{"compound": "NaSrCd2F8", "space_group": "Pmmm, #47", "method": "HSE06", "theoretical bandgap [eV]": 0.00}